1. O at the Σ3 (110) twist grain boundary in bcc Mo, one solute atom per 0.84 nm²: PBEsol (remark: the same calculation in r2SCAN missed its lab check) segregation energy from an interstitial site in bulk Mo (negative if bound) (most stable site) -1.41 eV